First-principles data

formula, symmetry, theory, ion-clamped dielectric constant (E_g increased to the HSE06 value), static dielectric constant with the band gap corrected to the HSE06 value
tetragonal Cd2SiS4, "I-42m, #121", "PBEsol, with the gap widened to HSE06's", 4.7, 8.5